Si(nPr)Cl3 adsorbed on α-cristobalite SiO2(101) with 2.4 OSiMe3 and 2.4 OH per nm², adsorbed as the whole molecule, 0.61 per square nanometre by r²SCAN+rVV10 (remark: one of several forms of this termination) => surface distortion energy 0.05 eV, deformation energy of the adsorbate 0.01 eV, adsorbate-slab interaction energy, excluding deformation energies -0.63 eV, non-local van der Waals contribution to the adsorption energy -0.48 eV